Computed values

[PBEsol] CuF2 (P42/mnm), +2.4% biaxial strain in the (001) plane: strain component in the direction normal to (001) = -2.431 %
[SevenNet-0 (machine-learned potential)] hexagonal CuInPCl (P-6m2, #187): ΔEf = 0.05 eV per atom
[PBE] SiC (Amm2): density of states N(E) averaged over approximately EF ± 0.2 eV = 0.264 states/eV per atom
[SevenNet-l3i5+D3(BJ) (machine-learned potential)] α-caustic soda (Cmcm, #63), initial structure: P21/m: ΔEf = -1.39 eV per atom [lab value: formation enthalpy -425.61 kJ/mol (298.15 K)]
[GLLB-SC] rhombohedral LiNCO (R3m, #160): reciprocal of the direction-averaged inverse hole effective mass = 1.858 mₑ
[PBE] Li3CuF6 (R-3): net magnetization = 0.20 μB/atom
[SCAN] tetragonal CaIrO2S (P4/mmm, #123) (remark: doubtful: it includes the strain energy of another functional's geometry): ΔEf = -1.20 eV per atom
[LDA] trigonal Ni2CuSn (P3m1, #156): density of states N(E) averaged over approximately EF ± 0.4 eV = 0.591 states/eV per atom
[PET-MAD-S 1.6 (machine-learned potential)] orthorhombic HfSi (hafnium monosilicide) (Cmcm, #63): energy relative to the Cmmm phase = -9.20 meV/atom
[PW91] orthorhombic FeCoPt2 (Cmmm, #65): density of states N(E) averaged over approximately EF ± 0.2 eV = 0.932 states/eV per atom, mean Fermi velocity ⟨vF⟩ = 3.280 10⁵ m/s, spin polarisation near the Fermi level = -57.92 %, highest spin moment of any atom = 3.028 μ_B
[optB88-vdW] ZrS2 (zirconium disulphide), two-dimensional (2D) nanosheet: E_vac − E_CBM = 5.58 eV
[PBE] trigonal AlGa2N3 (P-3m1, #164) (remark: without LO-TO splitting): maximum zone-center phonon frequency (no LO-TO splitting) = 676 1/cm
[PET-OMat-S (machine-learned potential)] orthorhombic HfFe6Ga6 (Immm, #71), (001)-plane biaxial strain: -1.5%: average volume per atom = 13.5 Å^3/atom
[PBEsol] monoclinic FeNiB2 (P21/m, #11): d_min(Fe–first shell) = 2.070 Å, longest Fe–X distance (X = first-shell neighbor) = 2.132 Å
[PBEsol] hexagonal TiMo2C3 (P-6m2, #187), (0001)-plane biaxial strain: +4.5%: density of states N(E) averaged over approximately EF ± 0.4 eV = 0.476 states/eV per atom
[PBE] rhombohedral MgSiN2 (magnesium silicon nitride) (R3m, #160): average volume per atom = 11.1 Å^3/atom
[LDA] orthorhombic NbPt2Al3 (Pmc21, #26), cell parameters taken from NbPt2Si3: calculated band-gap energy = 0.00 eV
[GFN1-xTB (tight binding)] monoclinic Ti4NbN5 (C2/m, #12) (remark: without LO-TO splitting): maximum zone-center phonon frequency (no LO-TO splitting) = 475 1/cm
[WC] tetragonal TaS4 (P4/mcc, #124): density of states N(E) averaged over approximately EF ± 0.2 eV = 0.226 states/eV per atom
[PBEsol] trigonal YGaN2 (P3m1, #156) (remark: doubtful): reciprocal of the direction-averaged inverse hole effective mass = 1.644 mₑ
[GFN1-xTB (tight binding)] trigonal Ge5C (P3m1, #156): average volume per atom = 20.6 Å^3/atom
[HSE06] orthorhombic Pb2HfSnO6 (Pmm2, #25): calculated minimum direct band gap = 3.782 eV
[LDA] InBi (F-43m) (remark: doubtful): density of states N(E) averaged over approximately EF ± 0.2 eV = 0.095 states/eV per atom
[PBE] cubic Li3SbO4 (lithium orthoantimonate) (P-43m, #215): ρ_calc = 2.142 g/cm³, average nearest-neighbor distance = 2.028 Å, cell parameter a = 5.430 Å, mean bond length between the O site and its 4 nearest neighbours = 2.156 Å
[PBEsol+SOC] trigonal Sn2Si5Ge (P3m1, #156), +1% uniaxial deformation along [11-20]: density of states N(E) averaged over approximately EF ± 0.2 eV = 0.074 states/eV per atom
[PBE] Mg2LuCo9 (P63/mmc): average volume per atom = 13.3 Å^3/atom
[PBEsol] O3-NaCrO2 (R-3m), -3% uniaxial strain along [1-100] (remark: not the ground state): net magnetization = 0.75 μB/atom
[PBEsol] Zr2VWTe8, two-dimensional (2D) nanosheet (remark: not the ground state): WF = 4.66 eV
[PBEsol] orthorhombic GeSiO4 (Cmmm, #65): εs = 12.2
[PBE] orthorhombic Sr2HfZrO6 (Pmm2, #25): calculated minimum direct band gap = 3.791 eV
[SevenNet-l3i5 (machine-learned potential)] cubic LiCaCuAl (F-43m, #216): ΔEf = -0.08 eV per atom
[PBE+D3(BJ)] trigonal VNb3S4Se4 (P-3m1, #164), biaxially strained by +2% in the (0001) plane, cell otherwise fixed: average nearest-neighbor distance = 2.504 Å, d_min(Se–first shell) = 2.498 Å, longest Se–X distance (X = first-shell neighbor) = 2.602 Å